Calculated properties

Q: What does PBE give for the L12 Au₃Li (111) surface (11.5 Å thin film) (remark: doubtful: it includes the strain energy of another functional's geometry)?
A: The γ_surf is 0.8 J/m2.

Task: estimate the PET-MAD-S 1.6 (machine-learned potential) result for the Nb₃Mo₄ (110) surface in C2/m, #12 (4.4 Å thin film).
Answer: γ_surf 2.8 J/m2

Q: What does LDA give for the ZnSiPAs (11-20) surface in R3m, #160 (5.7 Å thin film)?
A: The γ_surf is 0.9 J/m2.

Q: What does r2SCAN give for the orthorhombic BaH₂ (010) surface (4.1 Å thin film)?
A: The γ_surf is 0.5 J/m2.

Task: estimate the r2SCAN+rVV10 result for the LiNbO3-type MgSiO₃ (11-20) surface (9.7 Å thin film) (remark: doubtful: it includes the strain energy of another functional's geometry).
Answer: γ_surf 1.7 J/m2

Q: What does EAM (force field) give for the L12 PtNi₃ (111) surface (8.4 Å thin film)?
A: The γ_surf is 2.2 J/m2.

Q: What does LDA give for the B2 CoFe (110) surface in Pm-3m, #221 (4.0 Å thin film) (remark: doubtful: it includes the strain energy of another functional's geometry)?
A: The γ_surf is 3.4 J/m2.

Task: estimate the PBEsol result for the ordered Sc₀.₆Al₀.₄N (010) surface in Immm, #71 (6.6 Å thin film).
Answer: γ_surf 1.2 J/m2

Task: estimate the r2SCAN result for the Pd₂InSb (100) surface in Pmn2₁, #31 (7.9 Å thin film) (remark: doubtful: it includes the strain energy of another functional's geometry).
Answer: γ_surf 1.0 J/m2

Q: What does PBEsol give for the Li₂PtF₆ (001) surface in P4₂/mnm, #136 (4.6 Å thin film)?
A: The γ_surf is 0.3 J/m2.

Q: What does PBEsol give for the CsAg₃S₂ (100) surface in C2/m, #12 (7.3 Å thin film)?
A: The γ_surf is 0.5 J/m2.

Q: What does r2SCAN give for the (101) surface of Bi2O2Se in I4/mmm (7.4 Å film)?
A: The γ_surf is 0.4 J/m2.

Q: What does PBEsol give for the PtNi₂ (100) surface in Immm, #71 (6.7 Å thin film) (remark: doubtful: it includes the strain energy of another functional's geometry)?
A: The γ_surf is 2.4 J/m2.

Task: estimate the MACE-MPA-0 (machine-learned potential) result for the CuMgS₂ (100) surface in C2/m, #12 (13.3 Å thin film).
Answer: γ_surf 0.3 J/m2

Task: estimate the MACE-MPA-0 (machine-learned potential) result for the RuCuAl₂ (110) surface in P4/mmm, #123 (10.7 Å thin film).
Answer: γ_surf 1.6 J/m2

Task: estimate the CHGNet 0.3.0 (machine-learned potential) result for the orthorhombic CrAs (100) surface (8.4 Å thin film) (remark: doubtful: the cells may differ in a second way, such as a distortion that only some of them made, so their differences needn't come from the stated change).
Answer: γ_surf 1.0 J/m2

Task: estimate the SevenNet-l3i5 (machine-learned potential) result for the γ-TaNO (100) surface (18.7 Å thin film).
Answer: γ_surf 1.0 J/m2

Q: What does revPBE give for the (100) surface of CuIn2PS2 in I-4m2 (8.0 Å film) (remark: doubtful: it includes the strain energy of another functional's geometry)?
A: The γ_surf is 0.4 J/m2.

Q: What does r2SCAN+SOC give for the HfTiN (010) surface in Cmmm, #65 (15.0 Å thin film) (remark: doubtful: it includes the strain energy of another functional's geometry)?
A: The γ_surf is 2.8 J/m2.

Task: estimate the LDA result for the CsCl-type LaHg (110) surface in Pm-3m, #221 (16.6 Å thin film) (remark: doubtful: it includes the strain energy of another functional's geometry).
Answer: γ_surf 0.9 J/m2

Task: estimate the r2SCAN+D4 result for the B2 KCl (110) surface in Pm-3m, #221 (13.2 Å thin film) (remark: doubtful: it includes the strain energy of another functional's geometry).
Answer: γ_surf 0.3 J/m2
Experimentally, KCl (Fm-3m) has a surface energy of 0.11 J/m² (298 K).

Task: estimate the PBE result for the Sr₂Si (010) surface in Pnma, #62 (10.2 Å thin film) (remark: doubtful: it includes the strain energy of another functional's geometry).
Answer: γ_surf 0.6 J/m2

Task: estimate the PBE result for the B33 ZrNi (001) surface in Cmcm, #63 (10.1 Å thin film) (remark: doubtful: it includes the strain energy of another functional's geometry).
Answer: γ_surf 1.8 J/m2

Q: What does PBEsol give for the ordered Mg₀.₅Cd₀.₅S (11-20) surface in P3m1, #156 (8.2 Å thin film)?
A: The γ_surf is 0.5 J/m2.